First-principles data

Crystal  Symmetry  Functional  Remark  ΔH_f [eV/atom]
ScMnGe  P6̄2m  hybrid DFT (HSE06)  -  -0.66
Ru7Al  Fm-3m  hybrid DFT (HSE06)  doubtful: it includes the strain energy of another functional's geometry  0.05
InGa₂Al₂Sb₅  I4̄m2  DFT-LDA  -  -0.12
HfZrSi  P4/nmm  hybrid DFT (HSE06)  -  -0.65
SrYAu₂Ga₂  P3̄m1  hybrid DFT (HSE06)  doubtful: it includes the strain energy of another functional's geometry  -0.79
Ca₃MgPNI₂  Pm  DFT (PBEsol)  -  -1.27
RuC₂  Immm  DFT (PBEsol)  -  0.88
Mn₃Pd₂PtNi₆  C2/m  hybrid DFT (HSE06)  doubtful: the cell isn't fully relaxed  -0.41
Ta₂Nb₂CN  Pm  DFT (PBEsol)  -  -0.80
Hf₂SnNbSe₈  P3m1  hybrid DFT (HSE06)  doubtful: it includes the strain energy of another functional's geometry  -1.06
Pd2LiCd5  Cmmm  AM05  doubtful: it includes the strain energy of another functional's geometry  -0.29
MgLaNi2Ga2  P-3m1  hybrid DFT (HSE06)  doubtful: it includes the strain energy of another functional's geometry  -0.51